compound	symmetry	case	method	remark	result
low-cristobalite SiO2(101) (single-silanol coverage: 4.9 nm⁻²)	-	band of the Si-O stretch of OH bonded to Hf and Si (one mode per cell) at the reacting site before the step O-HfCl3* + H2Se → O-HfCl2(SeH)* + HCl (earlier: HfCl4 binds at O-H and loses Cl as HCl), supercell cross-section 1.6 nm²	DFT (PBEsol)	-	mean length of the stretching bonds 1.685 Å
8-formula-unit perovskite SrZrO3 supercell with 1 La_Sr and 1 K_Sr	-	min-energy config. found, stress = 0, SG Pm, axes a_pc ≤ b_pc ≤ c_pc	PBEsol on r2SCAN+rVV10 geometries	not checked against measurements	mean Born effective charge of O along a -2.81 e; mean Born effective charge of O along b -2.81 e; mean Born effective charge of O along c -2.82 e
hollow-site C adatom dangling bond backed by three Si near the SiO2/4H-SiC interface on the polar faces (model 3)	-	0.5 Å into the amorphous SiO2 from interface 1, the Si face, (0001), of 4H-SiC against SiO2, total charge 0, reaction: C• + H2 → C-H + H	LC-ωPBE	one path at one site in one model; the products have a lower arrangement; the same calculation in HSE06 missed its lab check	energy of the final state relative to the neutral dangling bond alone and H2 in the gas 0.00 eV
otherwise bare Si(001) 2×1 surface whose outermost layer is Ge	-	reaction SbH* → Sb* + H* (decomposition of an adsorbed fragment; the group's H moves to a surface Ge atom that is bonded to its site) bridging neighbouring atoms of two dimers in one row (Ge and Ge), slab area 2.36 nm² per cell	r2SCAN+rVV10	a state with two lone dangling bonds may have a lower, spin-polarized form	change in the cell's outward dipole (with the products adsorbed, from the surface before the step) -0.01 e Å
gaseous YF	-	name: yttrium monofluoride	binary-encounter-Bethe (BEB) theory on G0W0 levels//ωB97X-D3(BJ)	not checked against measurements	peak total electron-impact ionization cross section 7.12 Å²; electron energy at the peak of the ionization cross section 53 eV
tetragonal SrTiO3	I4/mcm	Mo on Ti's site, charge 0, spin 1, about C4h symmetry	DD-PBE0 on HSE06 geometries	some of the distortion may be the host's own	net spin on all the Mo atoms 1.23 electrons; net spin on all the O atoms 0.29 electrons; net spin on all the Sr atoms 0.02 electrons; net spin on all the Ti atoms 0.46 electrons
the first transition state in the aqueous cleavage of the Si-O bond of Si(OH)3-OGe(OH)3 (a cluster model of SiGe's oxide) by HF2⁻ with NH4⁺	-	3 further explicit waters, etchant at 1 mol/L, its parts already together, associative path; at this point: Si-F forms	B3LYP-D4/C-PCM	-	Si-O distance (bond to the leaving group) 1.626 Å; magnitude of the imaginary frequency 187 cm-1; Si-F distance (forming bond) 2.257 Å; angle between the forming bond and the bond to the leaving group 86 degrees
clean Cu(111)	-	S atom (bonded to C and S, and to Cu of the surface; one of 2 alike) of intact adsorbed Me2S2, at a coverage of 1.14/nm²	r2SCAN on r2SCAN+rVV10 geometries	at best metastable, as a reacted form is lower	Bader charge of S (ground state) -0.02 e; Bader charge of S (with the core hole, counting its charge) -0.16 e; adsorbate's gain of Bader electrons with the core hole (which overstates the charge transfer) 0.94
Ru2Al3	I4/mmm	K migration by the vacancy mechanism, on Ru's site, paired with a vacancy of Ru	r2SCAN meta-GGA	this method missed its lab check; may not be converged with the cell's size	activation energy of diffusion at a fixed vacancy concentration 2.30 eV
TiI4 adsorbed on the Al-terminated (110) face of Al3Ti after preadsorption of 3.6 CH3CH(CH2)CH3 species per nm²	-	cell cross-section 1.4 nm^2	rev-vdW-DF2	it may split as it lands	net Bader charge on the adsorbate -0.14 e; work function change on adsorption 0.36 eV; highest harmonic wavenumber of the adsorbate 314 cm-1
amorphous InGaO_x (In/Ga = 1/5)	-	Ga atom (bonded to 4 O; 3.69 Å from the defect) at an O vacancy with two H 3.9 and 4.1 Å away (charge 0; as two H on metals; the missing O was bonded to 3 Ga; the metals nearest to the vacant site are Ga at 2.1 Å, Ga at 2.1 Å, Ga at 2.8 Å, Ga at 2.9 Å and Ga at 2.9 Å)	HSE06 on r2SCAN geometries	such values missed their lab check; a learned potential made the glass; includes a lasting rearrangement of the glass	quadrupole coupling C_Q of ⁷¹Ga 11.9 MHz
clean Co(0001)	-	band of the symmetric Mo-F stretch of F bonded to two Co and Mo (mixed with the symmetric Co-F stretch of F bonded to two Co and Mo; one mode per cell) at the reacting site after the step MoF6 → MoF5* + F*, supercell cross-section 0.8 nm²	r2SCAN+rVV10	such values missed their lab check in r2SCAN+rVV10; the product may have lower forms	harmonic wavenumber 308 cm-1
zinc-blende CdTe	F-43m	Re on Cd's site, net spin 4 μB at charge +1 and 5 μB at charge 0, in a metastable form at charge +1	HISS	such values missed their lab check	relaxation energy (charge +1, from the geometry of charge 0) 0.33 eV; Huang Rhys factor (charge +1, from the geometry of charge 0) 41; effective phonon energy (charge +1, along the +1/0 configuration coordinate) 8 meV; relaxation energy (charge 0, from the geometry of charge +1) 0.38 eV; Huang Rhys factor (charge 0, from the geometry of charge +1) 44; effective phonon energy (charge 0, along the +1/0 configuration coordinate) 8 meV
a-InGaZnO4 with OH coverage of 6.9 nm⁻²	-	O atom (in a molecule with no bond to the surface; bonded to C; one of 6 alike) of intact adsorbed Mo(CO)6, at a coverage of 0.86/nm²	PBEsol ΔSCF on r2SCAN+rVV10 geometries	its lab check passed, but had no case like this; one small patch, and a learned potential made the glass; the surface is metastable, as it has a lower form	core-level O 1s binding energy (from the vacuum level of the adsorbate-free surface, calibrated to one measured line) 538.64 eV; core-level O 1s binding-energy shift (relative to the substrate's own line) 3.99 eV
a-HfO2 surface at a coverage of 6.7 OH/nm²	-	band of the O-H stretch of OH bonded to Hf (one mode per cell) at the reacting site before the step O-H* + MoO2Cl2 → O-MoO2Cl* + HCl, supercell cross-section 1.2 nm²	r2SCAN+rVV10	not checked against measurements; one small patch, and a learned potential made the glass	infrared intensity (per cell, field normal to the surface) 10 km/mol
reaction Ru(EtCp)2* + H* → Ru(EtCp)* + EtCpH* on Ru(10-11)	-	EtCpH: 1-ethylcyclopentadiene	RPBE//rev-vdW-DF2	this method puts whole depositions too far uphill	reaction energy (each species adsorbed separately) -1.67 eV
In-Ga-Zn oxide (amorphous, 1:3:2 metal atomic ratio)	-	Zn atom (bonded to 3 O; to 4 O without the defect; 1.55 Å from the defect) at an O vacancy (charge 0; the missing O was bonded to 2 Ga and 2 Zn; nearest metals Zn at 1.5 Å, Ga at 1.5 Å, Zn at 2.3 Å, Ga at 2.3 Å and Ga at 3.5 Å)	r2SCAN meta-GGA	such values missed their lab check; a learned potential made the glass; the sign means little, as η is near 1	quadrupole coupling C_Q of ⁶⁷Zn 19.1 MHz; field-gradient asymmetry η 0.91
an extra Ru atom in amorphous ZrSiO4	-	charge +2, Fermi level at mid-gap, mean over cells' lowest sites	DD-PBE0 on r2SCAN geometries	not checked against measurements; a learned potential made the glass	solution energy (against a free Ru atom) -3.61 eV
In-Ga-Zn oxide (amorphous, 10:1:1 metal atomic ratio)	-	O atom (bonded to 3 In and 1 Ga at 1.85 to 2.40 Å), defect-free quenched configuration #6	r2SCAN with semicore states	such values missed their lab check; a learned potential made the glass	quadrupole coupling C_Q of ¹⁷O -2.77 MHz
reaction IrCp(CO)2* → IrCp(CO)* + CO* on Ir(111) precovered with 7.4 O per nm²	-	cell cross-section 1.61 nm^2	RPBE//rev-vdW-DF2	-	activation barrier from the adsorbed reactant 0.03 eV; energy of the transition state relative to the gas-phase reactant -0.23 eV
K_Ni substitutional defect in amorphous Ni55W45	-	average over sites	r2SCAN meta-GGA	not checked against measurements; a learned potential made the glass	substitution energy (against bulk K and bulk Ni) 6.31 eV
clean Al(111)	-	band of the antisymmetric C-H stretch of CH3 bonded to Si (the higher in wavenumber of 2 such; 2 modes per cell) at the reacting site after the step SiMe3(NMe2) → SiMe3* + NMe2*, supercell cross-section 1.1 nm²	r2SCAN+rVV10	not checked against measurements; the product may have lower forms	infrared intensity (per cell, field normal to the surface) 0.5 km/mol
(CH3)2NNH2* → CH3N(CH2)NH2* + H* on Rh(111) already carrying 6.0 × 10¹⁴ Cl adatoms/cm²	-	cell cross-section 1.01 nm^2	harmonic transition-state theory on optB88-vdW//rev-vdW-DF2	the same calculation in rev-vdW-DF2 missed its lab check on clean surfaces' barriers; may be too fast, as any rise to the separated fragments isn't counted	log10 of the forward rate constant in s⁻¹ (200 °C) 5.8; log10 of the forward rate constant in s⁻¹ (300 °C) 7.0; log10 of the forward rate constant in s⁻¹ (400 °C) 7.9
In-Ga-Zn oxide (amorphous, 3:2:1 metal atomic ratio)	-	O atom (bonded to 1 Ga and 2 Zn; 2.83 Å from the defect) at an O vacancy holding one H (charge -1; as H on metal; the missing O was bonded to 2 In, 1 Ga and 1 Zn; nearest metals Ga at 1.6 Å, In at 2.1 Å, In at 2.2 Å, Zn at 2.9 Å and Zn at 3.0 Å)	r2SCAN meta-GGA	such values missed their lab check; a learned potential made the glass; it may ionize in a larger cell; metals trap two of the electrons, and in HSE06 such forms are almost never as stable as charge +1	quadrupole coupling C_Q of ¹⁷O -3.44 MHz; field-gradient asymmetry η 0.67